Simulation summary

## scandium palladium silicide Sc₂PdSi₂ in C2/m, #12
HSE06 results
volume: 17.2 Å³ per atom

## lead magnesium oxide Pb₃MgO in Pm3̄m, #221
HSE06 results
volume: 24.9 Å³ per atom

## hafnium tantalum oxide HfTa₃O₆ in R3̄, #148
PBEsol results
volume: 13.7 Å³ per atom

## GeSb₂S₂Te₂ in Imm2, #44
PBEsol results
volume: 27.3 Å³ per atom

## strontium molybdenum selenide Sr₃Mo₂Se₇ in I4/mmm, #139
PET-OMat-S (machine-learned potential) results
volume: 26.7 Å³ per atom

## NiCu6 in C2/m, -1.5% uniaxial strain along [010]
PBEsol results
volume: 11.1 Å³ per atom

## praseodymium nickel phosphide PrNiP in P6₃/mmc, #194
PBE results
volume: 18.7 Å³ per atom

## Ni₂CuTi₅ intermetallic in Imm2, #44
EAM (force field) results
volume: 15.3 Å³ per atom